First-principles data

compound, symmetry, case, measured, functional, lowest direct r2SCAN+G0W0 bandgap [eV], difference between the direct and fundamental band gaps (G0W0 from r2SCAN) [eV]
CaH₃N, Pmmn, -, -, G₀W₀@r2SCAN, 5.75, 0.00
elpasolite ScKCs₂Cl₆, Fm3̄m, -, -, G₀W₀@r2SCAN, 7.70, 0.00
α-SnS, Pnma, -, "smallest direct gap = 1.3 eV (orthorhombic, bulk)", G₀W₀@r2SCAN, 1.88, 0.31
MgLu₂Se₄, Fd3̄m, -, -, G₀W₀@r2SCAN, 3.06, 0.00
zinc-blende AlP, F-43m, start: r²SCAN, "smallest direct gap = 3.62 eV (zincblende, 300 K, excitonic gap, photoluminescence)", G₀W₀@r2SCAN, 4.54, 1.82
CdSiP2, I-42d, start: r²SCAN, "smallest direct gap = 2.71 eV (chalcopyrite, 90 K, thermoreflectance)", G₀W₀@r2SCAN, 2.17, 0.00
NbCs₂SBr₅, I4mm, -, -, G₀W₀@r2SCAN, 3.49, 0.07
HfLuN₂Br, R3̄m, start: r²SCAN, -, G₀W₀@r2SCAN, 3.01, 0.27